Calculations on AlV2O4 (space group I41md) with r2SCAN+U yield an enthalpy of formation of -2.77 eV per atom.